Task: estimate the DFT (PBE) result for tetragonal SrSnHf2O6 (#123) (remark: doubtful).
Answer: hole mass (harmonic mean over directions) 1.540 m_e

Task: estimate the GLLB-SC result for Ti2Si3C5 (P3m1) (remark: doubtful).
Answer: hole mass (harmonic mean over directions) 0.809 m_e